In₃Cu₃Pd₄Ni₂ (space group P3m1, No. 156) / DFT-r2SCAN / heat of formation -0.2 eV atom⁻¹
In₂Ni₃Co₃ (space group R3m, No. 160) / DFT-PBEsol / heat of formation 0.1 eV atom⁻¹
ordered ScZrSe₁.₅S₁.₅ (space group Pm, No. 6) / rev-vdW-DF2 (remark: doubtful: it includes the strain energy of another functional's geometry) / heat of formation -1.7 eV atom⁻¹
Mg2ScPd3 (space group P4/mmm) / DFT-r2SCAN / heat of formation -0.8 eV atom⁻¹
SnSrLi₂Se₄ (space group I4̄2m, No. 121) / LAK (remark: doubtful: it includes the strain energy of another functional's geometry) / heat of formation -1.3 eV atom⁻¹
ordered AlTe₀.₅Se₀.₅ (space group P6̄m2, No. 187) / rev-vdW-DF2 / heat of formation -0.5 eV atom⁻¹
TiHf₂Te₆ (space group C2/m, No. 12) / TM (remark: doubtful: it includes the strain energy of another functional's geometry) / heat of formation -0.8 eV atom⁻¹
MgCu2SiSe4 (space group I-42m) / DFT-PBEsol / heat of formation -0.5 eV atom⁻¹